C1 Cr1 N1 Ti1 in R3m, no. 160 (keeping the TiMoCN lattice) was studied in DFT (PBE), where its nearest-neighbor distance averaged over all atoms equals 2.098 angstrom and its mean Cr-site bond distance (CN = 6) equals 2.153 angstrom.

Within HSE06@PBE, Al1 Cd2 In3 O8 in R-3m, no. 166 is found to have a calculated direct band gap of 2.473 eV.

Within PBE+U, Mn3 O12 Y4 Zn1 in P-1, no. 2 is found to have a lattice parameter a of 5.305 angstrom, a cell parameter along the b axis of 5.699 angstrom and a unit-cell parameter c of 7.628 angstrom.

Within PBE+U, Cr1 Cu1 F6 Mn1 in P-31c, no. 163 is found to have a lattice parameter a of 5.342 angstrom and a unit-cell parameter c of 9.324 angstrom.